Calculated properties

* ordered Sn0.25Si0.25Ge0.5 (P3m1, no. 156): DFT (PBE) a-axis lattice constant 4.158 angstrom, lattice parameter c 6.896 angstrom, mass density 4.696 g/cm3, mean nearest-neighbour distance 2.532 angstrom, shortest distance between non-H atoms 2.504 angstrom
* VMo2GeSi5 (Cm), (010) surface, 6.8 Å film: DFT (PBEsol) average DOS within approximately ±0.2 eV of the Fermi level 0.731 states/eV per atom, spin polarization ratio near the Fermi energy -5.78 %, largest single-site spin moment (m_max) 0.965 μB